Simulation summary

| Crystal | Space group | Functional | Result |
|---|---|---|---|
| dravite tourmaline Al6B3H4Mg3NaO31Si6 | - | r2SCAN | avg. Bader vol. (Na) 8.8 Å^3; avg. Bader vol. (Mg) 4.5 Å^3; avg. Bader vol. (Al) 3.2 Å^3; avg. Bader vol. (H) 2.8 Å^3; avg. Bader vol. (Si) 2.7 Å^3; avg. Bader vol. (B) 1.4 Å^3 |
| CoTi3S6 | P-31c | r2SCAN | atomic volume 17.2 Å³ per atom |
| Rb7ZrP4 | Pmn21 | r²SCAN+rVV10 | avg. Bader vol. (Rb) 30.1 Å^3; avg. Bader vol. (Zr) 16.8 Å^3; avg. Bader vol. (P) 46.4 Å^3 |
| monoclinic Se5TeY6 | No. 12 | r²SCAN+rVV10 | absorption cross section per unit volume of a small sphere in water from 400 to 700 nm 46 μm²/μm³; absorption cross section per unit volume of a small sphere in water from 700 to 1350 nm 6.3 μm²/μm³ |